crystal & symmetry & system & functional & volume [Å³/atom] \\
\hline
Zn$_4$SSe$_3$ & I$\bar{4}$2m & uniaxial strain ε = -1% along [001] & r²SCAN+rVV10+SOC & 21.6 \\
InAl$_4$PAs$_4$ & R3m & - & GFN1-xTB (tight binding) & 22.5 \\
SbS & P$\bar{3}$m1 & - & vdW-DF3-opt1 & 25.0 \\
Co$_5$Si & Cmmm & - & DFT-PBEsol & 10.3 \\
Ag$_2$ZrCl$_6$ & R$\bar{3}$ & - & rVV10 & 24.8 \\
YNiHgGe$_2$ & I$\bar{4}$m2 & - & DFT (LDA) & 17.5 \\
3R-Lu$_2$CCl$_2$ & - & - & HSE06+D3(BJ) & 19.7 \\
MgCd$_2$ZnSe$_4$ & R3m & - & DFT (r2SCAN) & 26.6 \\